{"compound": "the reaction star-C4* → CCC* + C* on Si-terminated TaSi2(10-12)", "system": "star-C4: three bare carbon atoms around a fourth", "method": "harmonic transition-state theory on r2SCAN+rVV10//rev-vdW-DF2", "remark": "the same calculation in rev-vdW-DF2 missed its lab check on barriers; the surface itself rearranges", "log10 of the forward rate coefficient in s⁻¹ at 200 °C": 3.4, "log10 of the forward rate coefficient in s⁻¹ at 300 °C": 5.1, "log10 of the forward rate coefficient in s⁻¹ at 400 °C": 6.4}
{"compound": "atomistic model 2 of SiO2 on the (001) surface of silicon", "system": "Si atom (bonded to 5 O at 1.65 to 1.84 Å; 1.8 Å from the defect's centre; 2.3 Å into the amorphous SiO2 from the interface) at an O dangling bond (backed by one Si) (charge -1; 2.6 Å into the amorphous SiO2 from the interface) in a stack", "method": "r2SCAN ΔSCF on HSE06 geometries", "remark": "atoms' shifts narrowly missed their lab check; one small model of the interface; the frozen core made Si's shifts 12% too large in test molecules", "Si 2p core-level shift (CLS) referenced to the same atom in the defect-free cell [eV]": -1.27}
{"compound": "cubic rhodium monosilicide", "space_group": "#198", "system": "isolated [110] wire in vacuum, 0.59 nm in diameter,, 14 atoms per unit cell, composition Rh7Si7", "method": "PBEsol on rescaled r2SCAN geometries", "remark": "this method missed its lab check on elements' work functions", "work function Φ [eV]": 4.59}
{"compound": "orthorhombic niobium vanadium phosphide NbVP", "space_group": "#62", "system": "after r2SCAN structural relaxation, unit cell with b < a < c", "method": "r2SCAN + Boltzmann transport with a constant mean free path", "remark": "this method missed its lab check", "Hall carrier concentration nH at 295 K (from the magnitude of the mean RH) [×10²² cm⁻³]": 3.79, "μH/λ at 295 K (mean free path λ in nm) [cm² V⁻¹ s⁻¹]": 1.42}
{"compound": "germanium", "space_group": "#227", "system": "ordered alloy with Ti substituting for 1 of 16 Ge atoms, neutral Ge15Ti supercell, space group F-43m, uniaxial tension along [111], all other stress components relaxed", "method": "DFT (r2SCAN)", "energy relative to the unstrained structure at 15% tensile strain [meV/atom]": 154.1, "energy relative to the unstrained structure at 17.5% tensile strain [meV/atom]": 198.0, "energy relative to the unstrained structure at 18.6% tensile strain [meV/atom]": 218.4, "energy relative to the unstrained structure at 20% tensile strain [meV/atom]": 242.1}
{"compound": "(01-12) InF3", "system": "reaction In(CH3)* + F* + CH4(g) → In(CH3)2* + HF(g) at a top In atom (originally bonded to 6 F), A = 1.17 nm² per surface cell", "method": "HSE06-D3(BJ)//r2SCAN+rVV10", "remark": "not checked against measurements; a state may be metastable", "reaction energy of ligand uptake [eV]": 1.78}
{"compound": "H2(ads) on clean W(110)", "system": "coverage 0.88 per nm², reacted: split into 2 × H (on W), 1 H-H bond opened", "method": "r2SCAN+rVV10", "remark": "this method missed its lab check; other products may be lower", "reactive adsorption energy E_ads vs. gas-phase adsorbate (more negative = stronger binding) [eV]": -1.66}
{"compound": "double-layer WSi2N4 with no interlayer rotation and AbBcBbA BcCaCcB stacking order", "system": "bottom-up stacking notation, uppercase anions", "method": "optB86b-vdW", "remark": "not checked against measurements", "energy of the valence band top measured from the vacuum level above [eV]": -5.166, "CBM energy referenced to the top-surface vacuum level [eV]": -3.232}
{"compound": "amorphous phase of In-Ga-Zn-O with 4:1:1 cation stoichiometry", "system": "In atom (bonded to 5 O; 3.19 Å from the defect) at interstitial H (charge -1; as H on metal; nearest metals In at 1.8 Å, In at 2.0 Å, In at 2.4 Å, In at 3.2 Å and In at 3.6 Å)", "method": "DFT (r2SCAN)", "remark": "such values missed their lab check, which had only other elements; a learned potential made the glass; the structure isn't a minimum in HSE06; usually not the lowest form at this charge; includes a lasting rearrangement of the glass", "indium-115 quadrupolar coupling C_Q [MHz]": 234, "electric-field-gradient (EFG) asymmetry η": 0.20}
{"compound": "gaseous HfCpH3", "system": "name: (cyclopentadienyl)trihydridohafnium", "method": "ωB97M-V without VV10//ωB97X-D3(BJ)", "electric dipole moment [D]": 2.45}
{"compound": "a-InGaZnO4 model prepared by cooling at 3 K/ps", "system": "O atom (bonded to 3 In and 1 Ga; 3.34 Å from the defect) at interstitial H (charge +1; as a hydroxyl; nearest metals Zn at 2.4 Å, Zn at 2.5 Å, In at 2.6 Å, In at 2.8 Å and Ga at 3.3 Å)", "method": "DFT (r2SCAN)", "remark": "such values missed their lab check; a learned potential made the glass", "C_Q(¹⁷O) [MHz]": 2.91, "electric-field-gradient (EFG) asymmetry η": 0.66}
{"compound": "bond-breaking step that turns adsorbed SiH3F into adsorbed SiH2F plus hydrogen adatom on Si/Ti-terminated Ti5Si3(0001)", "method": "optB88-vdW//rev-vdW-DF2", "remark": "not checked against measurements; the program warned about an electronic state", "reaction energy for separately adsorbed reactants and products [eV]": -0.93}